At the revTPSS level, Sn_Sb in Cd1 O6 Sb2 [P-31m, trigonal] (1 out of 6) shows a net spin magnetisation per cell of 1 μ_B and a maximum local spin moment of 0.087 μ_B.

At the r2SCAN+D3(BJ) level, N_O (site 1 of 4) in O3 Sn1 Sr1 [C222_1, orthorhombic] (1 out of 24) shows a net spin magnetisation per cell of 1 μ_B and a maximum local spin moment of 0.687 μ_B.

At the hybrid DFT (HSE06) level, Lu_Ta in Ba2 Bi1 O6 Ta1 [R-3, rhombohedral] (1 out of 4) (remark: doubtful) shows a net spin magnetisation per cell of 0.250 μ_B and a maximum local spin moment of 0.027 μ_B.

At the r2SCAN+D3(BJ)-ATM level, Ag_Ti (site 1 of 2) in hexagonal BaTiO3 (1 out of 6) shows a net spin magnetisation per cell of 1 μ_B and a maximum local spin moment of 0.393 μ_B.

At the r2SCAN+rVV10 level, W_Cr (site 3 of 3) in Ba5 Cr5 O14 [P-3m1, trigonal] (1 out of 5) (remark: not the ground state) shows a net spin magnetisation per cell of 10 μ_B and a maximum local spin moment of 2.521 μ_B.

According to MS1, Mg_Ag in Ag3 Na1 Te4 Ti1 [P-43m, cubic] (1 out of 12) has a net spin magnetisation per cell of 1 μ_B and a maximum local spin moment of 0.555 μ_B.

According to mBJ, neutral antisite Al on the Bi sublattice in AlBiO4 [Cmmm, no. 65] (24-atom supercell) has a net spin magnetisation per cell of 2 μ_B and a maximum local spin moment of 0.782 μ_B.

According to DFT-PBEsol, Cu_Cd in Cd1 Fr2 Te2 [Ibam, orthorhombic] (1 out of 6) has a net spin magnetisation per cell of 1 μ_B and a maximum local spin moment of 0.224 μ_B.

According to HLE17, Hf_Cu in delafossite YCuO2 [R-3m, rhombohedral] (1 out of 7) has a net spin magnetisation per cell of 0.999 μ_B and a maximum local spin moment of 0.608 μ_B.

According to DFT (r2SCAN), a neutral I vacancy in LiNi2IO6 [R3] (40-atom cell) (remark: doubtful: the run may have ended in a false, metastable or unconverged electronic or spin state) has a net spin magnetisation per cell of 3 μ_B.

At the DFT-PBEsol level, neutral V_Sb (next to 2 Fe and 8 Zr) in Fe1 Sb5 Zr10 [C2, monoclinic] (cell size N_atoms = 32) (remark: doubtful) shows a net spin magnetisation per cell of 0.000 μ_B.

According to DFT (r2SCAN), neutral Pm_i in hexagonal Pm2O3 (cell size N_atoms = 30) (remark: doubtful; 4f moments left out) has a net spin magnetisation per cell of 0.627 μ_B and a maximum local spin moment of 0.228 μ_B.